formula	symmetry	functional	calculated band-gap energy [eV]
Ta4RhAl	I422	DFT-r2SCAN	0.00